[DFT-PBEsol] WAl2 (Cmcm): volume = 14.9 Å³/atom
[DFT-HSE06] ZrSiNbN3 (P3m1): formation energy = -0.89 eV/atom
[DFT-HSE06] tetragonal MnGa2S4 (manganese thiogallate) (I-4), under biaxial strain of +3% in the (001) plane: net magnetic moment = 0.71 μB/atom
[DFT (LDA)] cubic Ag3AsSe4 (P-43m): density of states within about 0.2 eV of the Fermi level = 0.532 states/eV per atom
[DFT-r2SCAN] tetragonal MgSnBi2 (I-42d): formation energy = -0.06 eV/atom
[MACE-MPA-0 (machine-learned potential)] rhombohedral RbK2LaCl6 (R3): formation energy = -2.28 eV/atom
[rev-vdW-DF2] ε-indium monoselenide: volume = 29.9 Å³/atom
[MACE-MPA-0 (machine-learned potential)] hexagonal Ti2InO (P63/mmc): bulk modulus = 131 GPa